First-principles data

AlMe2Cl adsorbed on bare bixbyite In2O3(111), associative (non-dissociative) adsorption at 0.56 nm⁻² | r2SCAN+rVV10 | shortest bond from adsorbate Cl to surface In 2.70 Å | shortest bond from adsorbate Al to surface O 1.80 Å | largest change in Al-Cl bond length on adsorption 0.332 Å | largest change in Al-C bond length on adsorption 0.012 Å
InCl3 adsorbed on amorphous InGaZnO4 with 6.9 OH per nm², coverage 0.86 per nm², intact | r2SCAN+rVV10 (remark: partly dissociated, with a bond stretched by over 18%; one small patch, and a learned potential made the glass; the surface is metastable, as it has a lower form; a bond of the surface opens) | shortest bond from adsorbate Cl to surface In 2.50 Å | shortest bond from adsorbate In to surface O 2.07 Å | shortest hydrogen bond (O-H···Cl, from the surface's H to the acceptor) 2.32 Å | largest change in In-Cl bond length on adsorption 0.456 Å
AlMe2Cl adsorbed on the bare InAs(110) surface, associative (non-dissociative) adsorption at 0.64 nm⁻² | r2SCAN+rVV10 | shortest bond from adsorbate Cl to surface In 2.69 Å | shortest bond from adsorbate Al to surface As 2.54 Å | largest change in Al-Cl bond length on adsorption 0.160 Å | largest change in Al-C bond length on adsorption 0.042 Å